InGaZnO4 (amorphous, quench rate = 270 K/ps), O atom (bonded to 1 In and 3 Zn; 3.26 Å from the defect) at an O vacancy (charge +2; the missing O was bonded to 1 In, 1 Ga and 2 Zn; nearest metals In at 2.4 Å, Zn at 2.4 Å, Ga at 2.6 Å, Zn at 3.0 Å and Zn at 3.2 Å) | HSE06 on r²SCAN geometries (remark: such values missed their lab check; a learned potential made the glass; the sign means little, as η is near 1) | quadrupole coupling C_Q of ¹⁷O: -2.28 MHz